Simulation summary

We ran r2SCAN on trigonal InAl₂N₂P [#156] and found that its heat of formation is -0.60 eV atom⁻¹.